hafnon (hafnium orthosilicate), aluminum substituting for silicon (Al_Si), M_tot = 1 μ_B at q = 0, M_tot = 0 μ_B at q = -1; HISS (remark: the same atoms are lower as another defect; such values missed their lab check); Franck–Condon energy E_FC in final charge state 0, from the ground-state geometry of initial charge state -1: 1.32 eV; Huang–Rhys factor for lattice relaxation after the charge-state change -1 → 0, evaluated in charge state 0: 37; effective mode energy in charge state 0, one-dimensional 0/-1 configuration coordinate: 30 meV; Franck–Condon energy E_FC in final charge state -1, from the ground-state geometry of initial charge state 0: 1.57 eV; Huang–Rhys factor for lattice relaxation after the charge-state change 0 → -1, evaluated in charge state -1: 40; effective mode energy in charge state -1, one-dimensional 0/-1 configuration coordinate: 34 meV
copper (Cu) (space group Fm-3m, No. 225), aluminum at a substitutional site (Al_Cu); optB86b-vdW on r2SCAN geometries (remark: not checked against measurements); dissolution energy of Al, referenced to bulk Al: -0.66 eV
elementary step HCN* + * → CH* + N* on Mo3Si(110) with Si termination; harmonic transition-state theory on optB88-vdW//rev-vdW-DF2 (remark: the same calculation in rev-vdW-DF2 missed its lab check on barriers); log10 k_f(200 °C) in s⁻¹: 4.5; log10 k_f(300 °C) in s⁻¹: 6.0; log10 k_f(400 °C) in s⁻¹: 7.1; log10 of the reverse reaction rate per site in s⁻¹ at unit coverages and 300 °C: 5.5; log10 of the reactive sticking coefficient at 300 °C: 0.0
O(2×2)/Ru(0001) surface with hcp-site O at 1/4 ML coverage, surface Ru atom (bonded to O and 9 Ru, and to Cl of the adsorbate; 1.1 Å below the adsorbate-free surface's top heavy atom; one of 2 alike) beside intact adsorbed ZrCl4, coverage 0.99 × 10¹⁴ cm⁻²; r2SCAN ΔSCF on r2SCAN+rVV10 geometries (remark: its lab check passed, but had no case like this); Ru 3d5/2 BE (vs. E_F, one-point calibration to experiment): 280.07 eV; ruthenium 3d5/2 core-electron binding energy shift (ΔCEBE) from the same level in the substrate: 0.07 eV; initial-state contribution to the Ru 3d5/2 core-level shift relative to the substrate peak: 0.17 eV; relaxation contribution to the Ru 3d5/2 chemical shift with respect to the substrate peak: -0.10 eV
scandium trialuminide (Al3Sc) (space group Pm-3m, No. 221), copper substituting for scandium (Cu_Sc), element-rich limits at μ_i = μ_i(pure element) or where a vacancy formation energy reaches zero, other compounds neglected; r2SCAN (remark: not checked against measurements); solution energy of Cu under Al-rich conditions, relative to bulk Cu: 0.80 eV; solution energy of Cu under Sc-rich conditions, relative to bulk Cu: 2.76 eV
hydroxyl-covered α-Al2O3(0001) surface bearing 15.3 bridging OH groups nm⁻², reaction O-H* + W(NtBu)2(NMe2)2 → O-W(NtBu)2(NMe2)* + HNMe2 (first ligand exchange), 1.37 nm² surface cell; HSE06-D3(BJ)//r2SCAN+rVV10 (remark: not checked against measurements); energy of adsorption before reaction, with negative values for bound states: -1.15 eV; reaction energy from separated reactants to separated products, best site found: -1.69 eV
non-crystalline In–Ga–Zn oxide with [In]:[Ga]:[Zn] = 1:3:6, Zn atom (neighbours O at 1.94, 2.00, 2.01 and 2.11 Å; nearest metal Zn at 2.87 Å), pristine, quenched model 4; LAK ΔSCF on r2SCAN geometries (remark: not checked against measurements; a learned potential made the glass); E_B(Zn 2p) − ⟨E_B(Zn 2p, defect-free film)⟩: 0.56 eV
amorphous In-Zn-O with In:Zn = 1:1, O atom (bonded to 1 In and 3 Zn; 3.58 Å from the defect) at an O vacancy (charge +2; the missing O was bonded to 2 In and 2 Zn; nearest metals Zn at 2.3 Å, In at 2.5 Å, In at 2.7 Å, Zn at 3.1 Å and Zn at 3.2 Å); r2SCAN (remark: such values missed their lab check; a learned potential made the glass); ¹⁷O NMR quadrupolar coupling parameter C_Q: -1.55 MHz; asymmetry parameter η of the electric field gradient tensor: 0.69
atomic S adsorbed on α-quartz SiO2(0001) with 9.7 geminal silanols per nm², coverage 0.70 per nm², reacted: SOH (with OH from the surface, on Si); r2SCAN+rVV10 (remark: this method missed its lab check; other products may be lower); adsorption energy with surface reaction, referenced to the gas-phase molecule (exothermic negative): -1.13 eV
tungstic oxide (WO3) (space group P2_1/c, No. 14), carbon interstitial defect (C_i); r2SCAN (remark: this charge state isn't settled); minimum C–O interatomic distance in charge state +3: 1.27 angstrom
amorphous InGaZnO4 (cooled at 270 K/ps), O atom (neighbours Ga at 1.86 Å (which has 4 O), Ga at 1.93 Å (3 O), Zn at 2.06 Å (5 O), In at 2.51 Å (5 O); 2.58 Å from the defect) at an O vacancy holding one H (charge +1; as H on metal; the missing O was bonded to 2 In, 1 Ga and 1 Zn; nearest metals Ga at 1.8 Å, Zn at 2.2 Å, In at 2.6 Å, In at 2.8 Å and Ga at 3.3 Å); LAK ΔSCF on r2SCAN geometries (remark: not checked against measurements; a learned potential made the glass; without the cell's charged background, about 0.2 eV higher per unit of positive charge); E_B(O 1s) − ⟨E_B(O 1s, defect-free film)⟩: 0.41 eV
helium–nickel neutral-atom pair in isolation, lowest-energy state found, μ > 0 for Ni(δ+) polarity; scalar-relativistic r2SCAN; μ at 1.2 Å separation: 0.38 D; μ at 1.3 Å separation: -0.45 D; μ at 1.4 Å separation: -0.94 D; μ at 1.5 Å separation: -2.04 D; μ at 1.6 Å separation: -1.91 D; μ at 1.8 Å separation: -1.61 D
polycrystalline CsCl-type RhAl interconnect line with no liner, trench aspect ratio (depth:width) of 2, 295 K, walls fully diffuse, grain size = linewidth; r2SCAN + a Boltzmann-Landauer line model (remark: not checked against measurements; some of the line model's inputs missed their lab checks; the grain boundaries' resistance may not be converged); resistivity added by grain-boundary scattering (10 nm wide trench): 41.7 μΩ cm; resistivity added by grain-boundary scattering (20 nm wide trench): 20.8 μΩ cm
unmodified gold (111), ordered monolayer of the phosphonic acid C6H7O3P (R-PO(OH)2 → RPO3H* + ½ H2, R = phenyl), 3.43 molecules/nm², 1 per cell; optB88-vdW on rev-vdW-DF2 geometries (remark: this kind of calculation missed its lab check; such changes were mostly too negative; noisy by about 0.05 eV; without the herringbone reconstruction); work function difference (coated minus uncoated): -0.82 eV
adsorbed HI on a fluorinated monoclinic HfO2 (-111) surface carrying 18.3 F atoms per nm², undissociated, 0.76 molecules/nm²; ωB97M-V//r2SCAN+rVV10 (remark: not checked against measurements; the surface is metastable, as it has a lower form; a bond of the surface opens); energy of adsorption, negative when adsorption is favorable: -0.39 eV
AlPt (space group P2_13, No. 198), 0.2 at% Al above stoichiometry; r2SCAN + transition-state theory with r2SCAN vibrations (remark: this method missed its lab check on diffusion in compounds; a lower path may exist); E_a of the net-transport (non-tracer) diffusivity of Al at 300 °C: 2.75 eV; lg D of Al at 100 °C, mass-transport diffusivity rather than tracer diffusivity, D in cm² s⁻¹: -42.2; lg D of Al at 300 °C, mass-transport diffusivity rather than tracer diffusivity, D in cm² s⁻¹: -29.2; lg D of Al at 400 °C, mass-transport diffusivity rather than tracer diffusivity, D in cm² s⁻¹: -25.6; frequency factor D_0 for net Al transport (not the tracer value): 9e-06 cm²/s; activation volume for net-transport (non-tracer) diffusion of Al: 0.98 atomic volumes
In4Sr (space group I4/mmm, No. 139), after r2SCAN structural relaxation; LAK; ρ₀λ product along a (constant mean free path approximation): 21.8 ×10⁻¹⁶ Ω m²; ρλ along the c axis at constant λ: 69.2 ×10⁻¹⁶ Ω m²; constant-mean-free-path ρλ (harmonic mean over the three principal axes): 28.3 ×10⁻¹⁶ Ω m²
bare W(110) slab, reaction Hf(NEtMe)4 → C12H31HfN4* + H* (by C-H scission; Hf(NEtMe)4 = tetrakis(ethylmethylamido)hafnium) at a full inhibitor layer of pyridine (bound by pyridine → C5H4N* + ½ H2; 4.7 per nm²), 1.48 nm² supercell, gas pressure 10 Pa; transition-state theory on optB88-vdW//r2SCAN+rVV10 (remark: not checked against measurements; an unconfirmed saddle; assumes that the H is carried off; the inhibitors move aside, over an unknown barrier; with estimated vibrations); log10 of the net rate per site in s⁻¹ at 150 °C, ignoring competing reactions: -21.1; log10 of the net rate per site in s⁻¹ at 250 °C, ignoring competing reactions: -18.5; log10 of the net rate per site in s⁻¹ at 350 °C, ignoring competing reactions: -16.7
Rh(111) (clean surface), N atom (in C2H6N; bonded to 2 C, and to 2 Rh of the surface) of reacted Ta(NMe2)5 (split into C8H24N4Ta (on Rh) and C2H6N (on Rh)), coverage 1.01 × 10¹⁴ cm⁻²; PBEsol ΔSCF on r2SCAN+rVV10 geometries (remark: not checked against measurements; other products may be lower); N 1s binding energy plus the adsorbate-free surface's work function, minus the mean 1s binding energy of the inequivalent N atoms bonded to 2 C and Ta in gas-phase Ta(NMe2)5: 0.95 eV
CuMg4La (space group P-62m, No. 189), after r2SCAN structural relaxation; r2SCAN + Boltzmann transport with a constant mean free path (remark: this method missed its lab check; so anisotropic that a polycrystal's value can lie far from the mean); ordinary Hall effect (OHE) coefficient in a weak a-axis magnetic field at 295 K (negative for electrons): 1.50 ×10⁻¹⁰ m³/C; weak-field ordinary Hall constant at 295 K for a c-axis field (positive if hole-like): 8.24 ×10⁻¹⁰ m³/C; direction-averaged ordinary low-field Hall coefficient R_H at 295 K (negative for electrons): 3.75 ×10⁻¹⁰ m³/C
NiAl(110) (clean surface), surface Ni atom (bonded to 6 Al and 4 Ni, and to Al of the adsorbate; 0.2 Å below the adsorbate-free surface's top heavy atom) beside intact adsorbed AlMe2(OiPr), coverage 1.08 × 10¹⁴ cm⁻²; r2SCAN+rVV10; Ni-Al bond length (min): 2.38 angstrom; maximum bond distance r_max(Ni–Al): 2.53 angstrom; min. Ni-Ni bond distance: 2.78 angstrom; longest Ni–Ni bond: 2.92 angstrom; d(Ni–Al_ads): 2.57 angstrom
t-ZrO2:Dy (P42/nmc) with 6.25% Dy on the cation sublattice and 1.56% charge-compensating V_O on the O sublattice, zero external stress, random alloy modelled by one Zr30Dy2O63 SQS; r2SCAN+rVV10; average Born effective charge of Dy: 4.03 e; average Born effective charge of Zr: 5.43 e; average Born effective charge of O: -2.71 e
amorphous Ga-Zn oxide (Ga:Zn = 1:1), Ga atom (bonded to 5 O; 2.44 Å from the defect) at interstitial H (charge -1; as H on metal; nearest metals Zn at 1.6 Å, Ga at 2.2 Å, Ga at 2.4 Å, Ga at 2.9 Å and Ga at 3.0 Å); LAK on r2SCAN geometries (remark: such values missed their lab check; a learned potential made the glass; usually not the lowest form at this charge); C_Q (e²qQ/h) of ⁷¹Ga: 21.8 MHz
polar dissociation of an isolated NbI4 molecule to NbI3⁺ and I⁻ by electron impact; ωB97M-V//ωB97X-D3(BJ) (remark: not checked against measurements); thermodynamic threshold energy at 0 K: 7.33 eV